DFT results

BaCaCdSb2 in Cmc2_1, neutral antisite antimony on the cadmium sublattice (Sb_{Cd}), 30-atom supercell, elemental reference states by DFT (r2SCAN) -> formation energy 1.80 eV